* amorphous InGaZnO4 with a low mass density of 5.53 g cm⁻³, O atom (bonded to 1 In and 2 Ga; 2.97 Å from the defect) at an O vacancy (charge +2; the missing O was bonded to 1 In and 2 Ga; nearest metals In at 2.3 Å, Ga at 2.5 Å, Zn at 2.9 Å, Ga at 3.1 Å and Ga at 3.5 Å): r2SCAN (remark: not checked against measurements; a learned potential made the glass; without the cell's charged background, about 0.2 eV higher per unit of positive charge; with the core hole its sign may differ) ΔE_B(O 1s, initial state) with respect to the pristine-film O average 0.13 eV, initial-state contribution to the O 1s binding energy shift, referenced to the same atom with no defect present 0.06 eV